DFT results

NiCoF4 in Cmmm, orthorhombic was studied in r²SCAN+U, where its formation energy relative to the convex hull equals 1 meV atom⁻¹ and its density equals 4.69 g/cc.
Within DFT (r2SCAN), BaF4 in P21/m is found to have a formation energy relative to the convex hull of 12 meV atom⁻¹, a crystal binding energy relative to isolated atoms of 3.63 eV per atom and a density of 5.04 g/cc.